| Formula | Space group | Case | Method | Remark | Result |
|---|---|---|---|---|---|
| Si5H12 on hydroxylated α-Al2O3(0001) with 15.3 bridging OH per nm² | - | non-dissociative adsorption, θ = 0.73 nm⁻² | r2SCAN+rVV10 | - | vacuum-level change caused by the adsorbate 0.17 eV |
| silicon (100) surface (2×1) whose dimers each carry one hydrogen atom and one NH2 group, with all the groups on the same side of the row | - | C atom (in C5H8O2; bonded to 2 C and O) of reacted acetylacetone (enol) (inserted into a surface Si-Si bond), areal coverage of 0.85 per square nanometer | r2SCAN on r2SCAN+rVV10 geometries | other products may be lower | ground-state q_Bader(C) 0.37 e; atoms-in-molecules (AIM) charge on C with the core vacancy present and its charge counted -0.62 e; gain in QTAIM electron population of the adsorbate due to the core hole (exaggerates the charge transfer) 0.23 |
| initially clean monoclinic HfO2(-111) with 0.8 O per nm² each replaced by 2 F | - | reaction O(surface) + 2 HF(g) → 2 F(surface) + H2O(g), A = 1.31 nm² per surface cell | r2SCAN+rVV10 | not checked against measurements | mean energy of reaction for building up this coverage from zero -2.70 eV |
| surface step cyclo[CH(SiCl2)CHCHCHCH]* → cyclo[CH(SiCl)CHCHCHCH]* + Cl* on the Ni-terminated δ-Ni2Si(100) surface, axes b < a < c | - | - | harmonic transition-state theory on rev-vdW-DF2 | this method missed its lab check on barriers | log10(k_f/s⁻¹) at 200 °C 9.8; log10(k_f/s⁻¹) at 300 °C 10.3; log10(k_f/s⁻¹) at 400 °C 10.6; log10 k_b (s⁻¹ per site, unit coverages) at 300 °C 9.5 |
| hexagonal lanthanum oxide | #164 | Pd_i defect | HSE06 | a further charge may be stable; a lower state may be missing; this method missed its lab check | highest thermodynamically stable charge state 4 e; q_min (lowest stable charge state) 0.00 e |
| gaseous Ti(iPr)Cl3 | - | name: trichloro(isopropyl)titanium | binary-encounter-Bethe (BEB) theory on Hartree-Fock orbitals with an ωB97M-V threshold | not checked against measurements; Hartree-Fock's electronic state may differ from DFT's | electron-impact ionisation rate coefficient for Maxwellian electrons at kT = 2 eV 2.8e-16 m³/s; electron-impact ionisation rate coefficient for Maxwellian electrons at kT = 3 eV 2.8e-15 m³/s; electron-impact ionisation rate coefficient for Maxwellian electrons at kT = 5 eV 2.2e-14 m³/s; electron-impact ionisation rate coefficient for Maxwellian electrons at kT = 10 eV 1.3e-13 m³/s |
| thermal ALD of Al3Ti on Al-terminated Al3Ti(110) from TiF4, then AlH(CH3)2 | - | doses: 10 Pa for 2 s then 100 Pa for 10 s, with 5 s purges | a mean-field microkinetic model on rev-vdW-DF2 (worse than guessing on published processes) | this model missed its lab check; saturation is unsure, as dense layers rebuild the surface; the cycles deposit an excess of the co-reactant's metal, off the film's composition, with solid C favoured; the co-reactant alone keeps depositing its own metal | net areal density of Al atoms added per cycle at 100 °C 71 atoms/nm²; net areal density of Ti atoms added per cycle at 100 °C 0.52 atoms/nm²; net areal density of Al atoms added per cycle at 200 °C 14000 atoms/nm²; net areal density of Ti atoms added per cycle at 200 °C 5.2 atoms/nm² |
| bulk Hf0.5Zr0.5O2 in the Pca2_1 phase | - | ordered alloy, stress-free | r2SCAN+rVV10 | not checked against measurements | spontaneous polarization normal to (001) (counted from cubic fluorite) 54.7 μC/cm² |
| β-gallium oxide | #12 | Te_O defect, 3-coordinate O site, mean O–Ga bond length 1.91 Å, spin-only moments 0 μB (charge +2) and 1 μB (charge +1) | r2SCAN + one-dimensional multiphonon theory with HSE06 coupling | a lower electronic state was found; one charge is never the lowest (negative U); the host also self-traps holes; the repulsion is overstated; depends on where the coupling is taken; such values missed their lab check badly, and real capture can be far faster | hole capture cross section by direct multiphonon emission at 300 K for the defect in charge state +1 3.1e-19 cm² |
| one iridium atom on an unsupported 1T-phase PtS2 monolayer with one sulfur vacancy on the upper side | - | - | r2SCAN+rVV10 | not checked against measurements; from below, a trap on the path costs more to leave | penetration barrier from above, relative to the landing site 2.34 eV; activation energy for passing through the sheet from below, starting from the landing site 0.69 eV |
| dissociation of SiHBrI into SiBrI and H in the gas phase | - | - | B2GP-PLYP-D3(BJ)//ωB97X-D3(BJ) | not checked against measurements | bond cleavage energy at 0 K 2.05 eV |
| dissociative electron capture by gaseous C2F5Cl to give CF3CFCl⁻ and atomic fluorine | - | parent molecule: chloropentafluoroethane | ωB97M-V//ωB97X-D3(BJ) | not checked against measurements | minimum energy thermochemically required for the reaction at 0 K 2.89 eV |